- Cr3Cs2SbTe2 in No. 38: DFT-r2SCAN total magnetic moment per atom 0.0 Bohr magnetons per atom
- FeBrCl in No. 10: r2SCAN+rVV10 ΔEf -0.9 eV atom⁻¹
- NbFeCa2O6 in No. 146: r2SCAN+U ρ 4.53 g/cm^3, energy relative to the most stable decomposition products 20 meV/atom
- NbPt3 in Pmmn: DFT-r2SCAN ρ 18.00 g/cm^3, energy relative to the most stable decomposition products -87 meV/atom, cohesive energy 6.59 eV atom⁻¹, total DOS at the Fermi energy 0.56 per eV per atom